| Formula | Space group | System | Functional | Bulk modulus K [GPa] |
|---|---|---|---|---|
| AuNbS2 | P-6m2 | - | DFT-r2SCAN | 115 |
| GaH4Li | C222_1 | - | DFT-r2SCAN | 6 |
| BiCl6Cs2Tl | P2_1/c | - | r2SCAN+rVV10 | 20 |
| cubic Cu2Te | - | - | DFT-r2SCAN | 78 |
| In5NaS3Se5 | R3m | - | r2SCAN+rVV10 | 62 |
| Ag2Ba2Pt9Zn6 | R-3m | - | DFT-r2SCAN | 135 |
| NdRu2SiC | Cmcm | - | DFT-PBE | 176 |
| B2Ni2Y | C2/c | - | DFT-r2SCAN | 173 |
| SiYZn | I-4m2 | ISPIN = 1 | DFT-r2SCAN | 93 |
| L12 MnNi3 | Pm-3m | - | DFT-r2SCAN | 190 |
| In5RhY | P4/mmm | - | DFT-r2SCAN | 79 |
| VMoCo2 | Fm-3m | - | DFT-r2SCAN | 223 |
| AlV | Cmmm | - | DFT-r2SCAN | 113 |
| GdHgIn6Pt2 | I4/mmm | - | DFT-r2SCAN | 84 |
| CaInMg | Pnma | - | DFT-PBE | 34 |
| Tl2WO2F4 | C2 | - | r2SCAN+rVV10 | 38 |